First-principles data

1. Cu(001) on CaMoO4(001) (scheelite structure): r2SCAN+rVV10 interface spacing 1.95 Å